Compound & System & Functional & Remark & Result \\
\hline
Al(CH$_{3}$)ClF* dissociation to Al(CH$_{3}$)Cl* + F* on the (110) face of the γ phase of TiAl, Al-terminated & - & rev-vdW-DF2 & - & r(Al···F) of the scissile bond in the transition structure 3.22 Å; modulus of the imaginary harmonic frequency of the transition structure on a rigid slab 112 cm^-1; net QTAIM charge on the adsorbate in the transition state -1.49 e; ΔE$_{ZPE}$‡ for the forward reaction -0.02 eV \\
polar o-HfO$_{2}$ co-doped on the cation sublattice with Gd (6.25%) and Nb (6.25%) & zero external stress, one special quasi-random Hf$_{28}$Gd$_{2}$Nb$_{2}$O$_{64}$ cell, domain-wall-free switching with interchange of the spacer and polar layers & DFT-LDA & not checked against measurements; another path to the same state is lower & barrier height for polarization switching 124.5 meV per formula unit \\